crystal; space group; system; functional; result
Hf2ZnGa; P4/mmm; -; SCAN; "average DOS within approximately ±0.2 eV of the Fermi level 0.686 states/eV per atom; Fermi velocity averaged over the Fermi surface 3.888 10⁵ m/s"
SnPdBaSi2; I4mm; -; HSE06 hybrid DFT; "average DOS within approximately ±0.2 eV of the Fermi level 0.309 states/eV per atom; VRH shear modulus G 40.84 GPa; Young's modulus E in the Hill approximation 103.7 GPa; elastic constant C11 126.6 GPa; elastic constant C12 51.31 GPa; elastic constant C13 50.46 GPa"
Ca3GaO; Pm-3m; +0.8% biaxial strain in the (001) plane; HSEsol; average DOS within approximately ±0.2 eV of the Fermi level 0.525 states/eV per atom
Pb4PtPd3; Pm; on the lattice of Pd3PtSn4; DFT-LDA; average DOS within approximately ±0.2 eV of the Fermi level 0.301 states/eV per atom
Nb6Ga2C; P4/mmm; -; GGA-PBEsol; "average DOS within approximately ±0.2 eV of the Fermi level 0.642 states/eV per atom; VRH shear modulus G 55.66 GPa; Young's modulus E in the Hill approximation 152.2 GPa; elastic constant C11 280.9 GPa; elastic constant C12 147.4 GPa; elastic constant C13 143.9 GPa"
Ta4NbN5; P-6m2; -; HSE06 hybrid DFT; average DOS within approximately ±0.2 eV of the Fermi level 0.023 states/eV per atom
Pr2Zn2Al4SiGe; Amm2; -; HSE06 hybrid DFT; "average DOS within approximately ±0.2 eV of the Fermi level 0.432 states/eV per atom; spin polarisation of the electronic states near the Fermi level -7.92 %; largest atomic spin magnetic moment 2.079 μ_B"
Ca2Ni3P4; P-4m2; -; r2SCAN meta-GGA; average DOS within approximately ±0.2 eV of the Fermi level 0.443 states/eV per atom
ZrRh2; Fd-3m; -; r2SCAN meta-GGA; average DOS within approximately ±0.2 eV of the Fermi level 0.989 states/eV per atom
Bi2Sc4AsTe; Cmmm; -; GGA-PBEsol; average DOS within approximately ±0.2 eV of the Fermi level 0.394 states/eV per atom
Cu3Ru2Mo3; P-4m2; -; WC; average DOS within approximately ±0.2 eV of the Fermi level 0.841 states/eV per atom
NbPbO3; Pm-3m; -; r2SCAN-L; average DOS within approximately ±0.2 eV of the Fermi level 0.409 states/eV per atom
ZrSi2CGe2; Imm2; +3% biaxial strain in the (100) plane; r2SCAN meta-GGA; "average DOS within approximately ±0.2 eV of the Fermi level 0.277 states/eV per atom; mean biaxial stress (tension positive) 6.332 GPa"
Cu2CdBaP2; P-3m1; on the lattice of BaMgCu2P2; WC; average DOS within approximately ±0.2 eV of the Fermi level 0.137 states/eV per atom
In4TaHf; P4/mmm; +2% biaxial strain in the (001) plane; BLYP; "average DOS within approximately ±0.2 eV of the Fermi level 0.615 states/eV per atom; E(ε) − E(0) 7.916 meV per atom; mean biaxial stress (tension positive) 2.403 GPa"
PdGa; P213; -; GGA-PBEsol; average DOS within approximately ±0.2 eV of the Fermi level 0.269 states/eV per atom